- a-InGaZnO₄ obtained at a quenching rate of 270 K ps⁻¹, Ga atom (bonded to 4 O; 3.85 Å from the defect) at interstitial H (charge +1; as a hydroxyl; nearest metals Zn at 2.3 Å, In at 2.5 Å, Zn at 2.8 Å, In at 2.9 Å and Zn at 3.1 Å): DFT (r2SCAN) (remark: not checked against measurements; a learned potential made the glass; without the cell's charged background, about 0.2 eV higher per unit of positive charge; with the core hole its sign may differ) initial-state Ga 1s binding-energy shift (relative to its element's mean in the defect-free film) -0.14 eV, initial-state Ga 1s binding-energy shift (relative to the same atom without the defect) 0.07 eV